[r²SCAN+rVV10] CdBe₂Te₃ [P4₂/mnm], (001) slab: surface energy γ = 0.40 J/m2
[Boltzmann equation in PET-MAD, on a structure that the potential relaxed and DFT didn't] YRhTeO₆ [P312], temperature: 300: Tr(κ_L)/3 at 300 K (BTE, ML interatomic potential) = 12.62 W/(m K), largest eigenvalue of the κ_l tensor at 300 K (MLIP + BTE) = 14.35 W/(m K), phonon thermal conductivity κ_ph in the direction where it is lowest, from the Boltzmann equation with an ML potential at 300 K = 9.16 W/(m K), κ_ph anisotropy ratio (max/min, 300 K, MLFF + BTE) = 1.57, isotopically pure mean κ_L at 300 K (MLIP, BTE) = 12.73 W/(m K), phonon ⟨Γ/ω⟩ at 300 K (MLIP, BTE) = 0.77 %
[G0W0@r²SCAN] Ta₂PdSe₆ [C2/m]: τ_e at 2 eV (G₀W₀) = 6.3 fs, single-shot GW inelastic MFP of excited electrons at 2 eV = 1.8 nm, single-shot GW inelastic MFP of excited electrons at 5 eV = 0.7 nm, τ_h at 2 eV (G₀W₀) = 9.2 fs, inelastic scattering length of holes at 2 eV in the G0W0 approximation = 2.1 nm
[r2SCAN meta-GGA] LiCu₂O₃ [C2/m]: magnetic moment = 0.00 μB/atom
[DFT (PBEsol)] ScTiRu₂ [Fm-3m]: E_form = -0.62 eV/atom
[r2SCAN meta-GGA] MgZr₂N₃ [Cmmm]: magnetic moment = 0.00 μB/atom
[r2SCAN meta-GGA] Li₃Pd₂CuH₉ [P4/mmm]: E_form = -0.23 eV/atom
[r2SCAN meta-GGA] Na3Au2 [P42/mnm]: density = 6.61 g cm⁻³, formation energy with respect to competing phases = 29 meV per atom, cohesive energy E_c = 2.31 eV/atom, N(E_F) = 0.25 per eV per atom
[r²SCAN+rVV10] (NO)(BF₄) [Pnma]: density = 2.47 g cm⁻³, formation energy with respect to competing phases = -76 meV per atom, cohesive energy E_c = 4.57 eV/atom; vs observed: density 2.185 g/cm³ (orthorhombic)
[r2SCAN meta-GGA] HfFeSb [F-43m]: density = 10.30 g cm⁻³, formation energy with respect to competing phases = 82 meV per atom, cohesive energy E_c = 4.86 eV/atom, N(E_F) = 0.39 per eV per atom
[r2SCAN meta-GGA] YSc₄O [Cmcm]: atomic volume = 21.0 A^3/atom
[Slack's formula on r²SCAN's elastic constants] ordered Ga₀.₂Al₀.₈As [P3m1]: Slack-model lattice thermal conductivity κ_L at 300 K = 9.3 W/(m K)
[r²SCAN+U] KCuO₂ [Immm], temperature: 300: r²SCAN+U Boltzmann transport lattice thermal conductivity κ_lat along [001] at 300 K = 12.51 W/(m K)
[r²SCAN+U] Lu₄HfMo₃O₁₄ [R-3]: density = 8.60 g cm⁻³, formation energy with respect to competing phases = 28 meV per atom
[r2SCAN meta-GGA] MnSb₇ [R-3m]: density = 6.77 g cm⁻³, formation energy with respect to competing phases = 117 meV per atom, cohesive energy E_c = 2.56 eV/atom, N(E_F) = 0.34 per eV per atom
[r2SCAN meta-GGA] IrB [F-43m]: incompressibility = 223 GPa
[r²SCAN+rVV10] Ga₃AsSe₂ [P3m1]: E_form = -0.56 eV/atom
[r2SCAN meta-GGA] KSr₂Ta₃O₉ [P6₃/mmc]: atomic volume = 13.4 A^3/atom
[r²SCAN with independent particles and HSE06's gap, at long wavelengths] Ga₂As₂H₂ICl [Pm]: long-wavelength birefringence in the independent-particle approximation = 0.221, zero-frequency IPA refractive index n(0) = 2.40
[r²SCAN, with independent particles] delafossite CoPtO₂: extinction coefficient k of the film at 193 nm = 1.52, real part of the film's complex refractive index at 193 nm = 1.81, thickness for OD 3 at 193 nm = 70 nm
[r2SCAN meta-GGA] Cu3Ga3Al [P3m1]: atomic volume = 15.0 A^3/atom
[r2SCAN meta-GGA] ErZr₂TaRu₄ [P4/mmm] (remark: 4f moments left out): magnetic moment = 0.00 μB/atom
[r2SCAN meta-GGA] CaZnO₂ [P3m1]: density = 4.36 g cm⁻³, formation energy with respect to competing phases = 101 meV per atom, cohesive energy E_c = 4.64 eV/atom
[r2SCAN meta-GGA] MoTeO₆ [R-3]: incompressibility = 78 GPa